First-principles data

DFT-r2SCAN run on monoclinic RbRh5S8 in C2/m finished: second-order elastic constant C44 = 41.9 GPa, second-order elastic constant C55 = 24.8 GPa, second-order elastic constant C66 = 40.6 GPa, second-order elastic constant C15 = 9.9 GPa, second-order elastic constant C25 = 8.0 GPa, second-order elastic constant C35 = 20.0 GPa
r²SCAN+rVV10 run on monoclinic KP2SbSe6 in P21 finished: electron effective mass m* = 2.90 m₀
DFT-r2SCAN run on orthorhombic CuHf3Ni2 in Cmmm finished: unscreened plasma energy of the conduction electrons = 4.85 eV, lowest principal unscreened plasma frequency = 4.52 eV, lowest plasmon frequency = 15.68 eV, quasi-static Q_LSPR (−ε1/ε2) at 633 nm = 0.15, total solar absorptance of an opaque surface = 40 %, visible light transmittance of a 10 nm film = 36 %
DFT-r2SCAN run on tetragonal Ni9SbZn2 in P4/mmm finished: Ni 3d electron count per atom (filled states) = 8.9, Ni 3d-band center vs. EF (occupied states) = -1.86 eV, Zn 3d electron count per atom (filled states) = 10, Zn 3d-band center vs. EF (occupied states) = -7.18 eV, Sb 5s electron count per atom (filled states) = 1.6, Sb 5s-band center vs. EF (occupied states) = -10.85 eV
DFT-r2SCAN run on orthorhombic Fe5Ta6W in Cmmm finished: DOS at EF = 0.67 per eV per atom
DFT-r2SCAN run on LaGdO2Te in I4mm finished: average spin moment per Gd atom including induced moments = 7 μ_B
DFT-r2SCAN run on BaPt2Ga2 in P4/nmm finished: reflectance at 450 nm = 44 %, reflectance at 550 nm = 60 %, reflectance at 633 nm = 66 %, reflectance at 650 nm = 66 %
DFT-r2SCAN run on Pd3Au2Sn in Cmmm finished: Pd 4d contribution to N(EF) in states per eV per Pd atom = 0.24, Au 5d contribution to N(EF) in states per eV per Au atom = 0.091, Sn 5s contribution to N(EF) in states per eV per Sn atom = 0.093, Sn 5p contribution to N(EF) in states per eV per Sn atom = 0.37
DFT-r2SCAN run on orthorhombic CaRhZn in Pnma finished: small-sphere absorption in water over the 400–700 nm range = 19 μm²/μm³, small-sphere absorption in water over the 700–1350 nm range = 5.9 μm²/μm³
DFT-r2SCAN run on YSn5 in Pmmn finished: Y 4d contribution to N(EF) in states per eV per Y atom = 0.62, Sn 5s contribution to N(EF) in states per eV per Sn atom = 0.066, Sn 5p contribution to N(EF) in states per eV per Sn atom = 0.33
DFT-HSE06 run on monoclinic Br6NaV2 in C2/m finished: size of the largest magnetic moment inside any vanadium atomic sphere = 2.52 μ_B
DFT-HSE06 run on CsCaPdF6 in Imma finished: calculated band-gap energy = 3.15 eV